Calculations on MnIrPtAl (I4̄m2, no. 119) with DFT (r2SCAN) yield a states at the Fermi level per eV per atom of its element (Mn 3d) of 0.14, a states at the Fermi level per eV per atom of its element (Ir 5d) of 0.24, a states at the Fermi level per eV per atom of its element (Pt 5d) of 0.13 and a states at the Fermi level per eV per atom of its element (Al 3p) of 0.13.